Calculated properties

Within r2SCAN+D3(BJ), a (100)-oriented MgCd4Se5 surface (space group No. 82) (4.8 Å film) (remark: doubtful: it includes the strain energy of another functional's geometry) is found to have a γ_surf of 0.7 J/m².
Within DFT-r2SCAN, the Al_Ni defect in layered perovskite Rb2NiF4 (1 in 4) is found to have a lattice parameter along the a axis of 4.137 Å, a cell parameter along the c axis of 13.51 Å, an average distance from the dopant site to its 6 nearest neighbors of 1.819 Å and a relative change in mean atomic volume of 1.689 %.
Within GAM, MnCoPtAl (space group No. 216) (remark: doubtful: it includes the strain energy of another functional's geometry) is found to have a formation energy per atom of -0.5 eV atom⁻¹.
Within HSE06+D3(BJ), 1T-HfTe2 is found to have an electronic density of states near the Fermi level (within about 0.4 eV) of 0.128 states/eV per atom.
Within EAM (force field), a (001)-oriented Pd4Ag surface (space group No. 71) (20.8 Å film) is found to have a γ_surf of 1.9 J/m².
The C_N defect (site 4 of 4) in Ti5VN3 (space group No. 65) (1 in 12) was studied in DFT-HSE06, where its substitution energy equals 1.8 eV.
Within DFT-r2SCAN, a (110)-oriented TiPt surface (space group No. 123) (13.8 Å film) is found to have a γ_surf of 2.3 J/m².
Within DFT-HSE06, the S_Te defect (next to 1 Ge and 2 Sb) in a sheet of GeSbTe3 (8.33% S) is found to have an electronic density of states near the Fermi level (within about 0.4 eV) of 0.415 states/eV per atom.
The Sn_Ge defect in Cu2Sb-type MnAlGe (1 in 8) was studied in DFT-HSE06, where its electronic density of states near the Fermi level (within about 0.4 eV) equals 0.295 states/eV per atom, its spin polarization near EF equals -15.82 %, its total magnetization of the cell equals 28.91 μB and its largest single-site spin moment (m_max) equals 3.905 μB.
SnGe3 (space group I-42d) was studied in r2SCAN+SOC, where its electronic density of states near the Fermi level (within about 0.4 eV) equals 0.031 states/eV per atom.
The neutral H_i defect in Sr2CoO2Cl2 (space group No. 139) (35-atom cell) was studied in DFT-PBEsol, where its electronic density of states near the Fermi level (within about 0.4 eV) equals 0.378 states/eV per atom, its spin polarization near EF equals -78.65 %, its total magnetization of the cell equals 11 μB and its largest single-site spin moment (m_max) equals 2.041 μB.
A sheet of BSe was studied in DFT-r2SCAN, where its lattice parameter along the a axis equals 3.262 Å and its separation of the outermost nuclei along the surface normal equals 3.521 Å.
Within DFT-PBEsol, InAlGa2As2P2 (space group No. 6) is found to have a volume of 23 Å3/atom.
The neutral V_Fr defect in Fr2AsCl5 (space group No. 107) (32-atom cell, from the pure elements) was studied in DFT-HSE06 (remark: doubtful: it includes the strain energy of another functional's geometry), where its E_form equals 4.9 eV.
Within DFT-PBEsol, the (100) surface of Li2RuSnO6 (space group Pnn2) (9.8 Å film) is found to have an electronic density of states near the Fermi level (within about 0.2 eV) of 0.289 states/eV per atom, a spin polarization near EF of 92.68 % and a largest single-site spin moment (m_max) of 1.280 μB.
a (010)-oriented AgCu2AuSn2 surface (space group No. 63) (12.6 Å film) was studied in DFT-PBEsol, where its electronic density of states near the Fermi level (within about 0.2 eV) equals 0.345 states/eV per atom.